DFT results

Crystal & Space group & Theory & Result \\
\hline
Cs3La2PaSe6 & C2/m & hybrid DFT (HSE06) & theoretical electronic band gap 0.00 eV \\
Co2ZrHf2 & P4/mbm & DFT (r2SCAN) & electronic density of states N(E_F) with SO coupling 1.11 per eV per atom; cohesion energy calculated with SO coupling 5.54 eV per atom \\